Task: estimate the ωB97X-D3(BJ) result for the TS for gas-phase protolytic ligand exchange between TaI5 and (CH3)2NNH2 forming Ta(CH3N(CH3)NH)I4 with release of HI (step 2 of the 2-step singlet mechanism).
Answer: scissile Ta–I bond distance 4.87 Å, bond order (Mayer) of the Ta–I bond broken on going from reactants to products 0.03, scissile H–N bond distance 1.46 Å, bond order (Mayer) of the H–N bond broken on going from reactants to products 0.20, d(Ta–N) for the bond formed by the reaction 2.09 Å and Ta-N Mayer bond order (bond formed by the reaction) 1.31